DFT results

| formula | case | functional | remark | core-level F 1s binding-energy shift (relative to F bonded to C in gaseous C4F6, F-C 1.31 Å) [eV] | initial-state part of the F 1s shift (relative to F bonded to C in gaseous C4F6, F-C 1.31 Å) [eV] | final-state (screening) part of the F 1s shift (relative to F bonded to C in gaseous C4F6, F-C 1.31 Å) [eV] |
|---|---|---|---|---|---|---|
| clean monoclinic HfO2(001) surface | F atom (in C4F4; bonded to C, and to Hf of the surface) of reacted hexafluorobutadiene (split into C4F4 (on Hf and O) and 2 × F (on Hf)), coverage 0.95 per nm² | r2SCAN ΔSCF on r2SCAN+rVV10 geometries | not checked against measurements; the surface is metastable, as it has a lower form; other products may be lower | -3.19 | -0.91 | -2.28 |